Calculated properties

| Compound | Space group | Case | Theory | Remark | Result |
|---|---|---|---|---|---|
| monoclinic SnSi4C2Ge3 | #8 | Bi_Si (next to 2 C), substituted fraction x = 1/12 | optB88-vdW | doubtful: it includes the strain energy of another functional's geometry | ΔE_sub 0.92 eV |
| Ti2PtPdGa2 | P-6m2 | - | AM05 | - | electronic DOS in a window of about ±0.4 eV centered on the Fermi energy 0.702 states/eV per atom |